The (111) facet of Nb₃Co₂Si (Fd3̄m) (slab: large) was studied in the study of adsorption in BEEF-vdW (on RPBE's structures), where its BEEF-vdW ensemble uncertainty in the H adsorption energy equals 0.08 eV.
Within the study of adsorption in BEEF-vdW (on RPBE's structures), the (111) facet of Ni₃Ga₇ (Im3̄m) is found to have a BEEF-vdW ensemble uncertainty in the H adsorption energy of 0.09 eV, a standard deviation σ_BEEF of the binding energy of adsorbed CO of 0.11 eV and a Bayesian error estimate (BEEF-vdW) for the difference in hydrogen and CO adsorption energies of 0.09 eV.
The (100) surface of Sc3ZrO (P4/mmm) (slab: large) was studied in the study of adsorption in BEEF-vdW (on RPBE's structures), where its BEEF-vdW ensemble uncertainty in the H adsorption energy equals 0.14 eV.
The (010) surface of Sc2Ni3Ga5 (Cmc21) was studied in the study of adsorption in BEEF-vdW (on RPBE's structures), where its BEEF-vdW ensemble uncertainty in the H adsorption energy equals 0.08 eV, its standard deviation σ_BEEF of the binding energy of adsorbed CO equals 0.11 eV and its Bayesian error estimate (BEEF-vdW) for the difference in hydrogen and CO adsorption energies equals 0.08 eV.
Within the study of adsorption in BEEF-vdW (on RPBE's structures), the (112̄0) facet of V₂Mn₃Ga (P3̄m1) (slab: large) is found to have a BEEF-vdW ensemble uncertainty in the H adsorption energy of 0.06 eV.
Within the study of adsorption in BEEF-vdW (on RPBE's structures), the (010) facet of TaGa₂ (Cmcm) (slab: large) is found to have a BEEF-vdW ensemble uncertainty in the H adsorption energy of 0.14 eV.
Within the study of adsorption in BEEF-vdW (on RPBE's structures), the (011̄5) facet of eta-Hf₃N₂ is found to have a BEEF-vdW ensemble uncertainty in the H adsorption energy of 0.11 eV.
Within the study of adsorption in BEEF-vdW (on RPBE's structures), the (001) surface of Ca4Au5Ge3 (Cm) is found to have a BEEF-vdW ensemble uncertainty in the H adsorption energy of 0.09 eV, a standard deviation σ_BEEF of the binding energy of adsorbed OOH of 0.50 eV and a Bayesian error estimate (BEEF-vdW) for the difference in hydrogen and OOH adsorption energies of 0.50 eV.
Within the study of adsorption in BEEF-vdW (on RPBE's structures), the (100) facet of FeSi-type manganese silicide is found to have a BEEF-vdW ensemble uncertainty in the H adsorption energy of 0.07 eV, a standard deviation σ_BEEF of the binding energy of adsorbed CH₃ of 0.12 eV and a Bayesian error estimate (BEEF-vdW) for the difference in hydrogen and CH₃ adsorption energies of 0.05 eV.
Within the study of adsorption in BEEF-vdW (on RPBE's structures), the (0001) surface of Lu3Th (P63/mmc) is found to have a BEEF-vdW ensemble uncertainty in the H adsorption energy of 0.10 eV.
The (112̄) facet of Pd₁₃Si₂ (P1̄) was studied in the study of adsorption in BEEF-vdW (on RPBE's structures), where its BEEF-vdW ensemble uncertainty in the H adsorption energy equals 0.16 eV, its BEEF-vdW ensemble uncertainty in the O adsorption energy equals 0.30 eV and its BEEF-vdW ensemble uncertainty in the adsorption energy difference between H and O equals 0.41 eV.
The (001) surface of Hf5N4 (I4/m) was studied in the study of adsorption in BEEF-vdW (on RPBE's structures), where its BEEF-vdW ensemble uncertainty in the H adsorption energy equals 0.10 eV.
Within the study of adsorption in BEEF-vdW (on RPBE's structures), the (103) facet of SrNi₂As₂ (I4/mmm) is found to have a BEEF-vdW ensemble uncertainty in the H adsorption energy of 0.09 eV, a BEEF-vdW ensemble uncertainty in the S adsorption energy of 0.13 eV and a BEEF-vdW ensemble uncertainty in the adsorption energy difference between H and S of 0.16 eV.
Within the study of adsorption in BEEF-vdW (on RPBE's structures), the (001) facet of La₂NiSi (Amm2) is found to have a BEEF-vdW ensemble uncertainty in the H adsorption energy of 0.07 eV, a BEEF-vdW ensemble uncertainty in the S adsorption energy of 0.19 eV and a BEEF-vdW ensemble uncertainty in the adsorption energy difference between H and S of 0.18 eV.
The (111) facet of Ta₄Ni₂C (Fd3̄m) was studied in the study of adsorption in BEEF-vdW (on RPBE's structures), where its BEEF-vdW ensemble uncertainty in the H adsorption energy equals 0.06 eV.
The (130) facet of V₃GeN (Cmcm) was studied in the study of adsorption in BEEF-vdW (on RPBE's structures), where its BEEF-vdW ensemble uncertainty in the H adsorption energy equals 0.07 eV.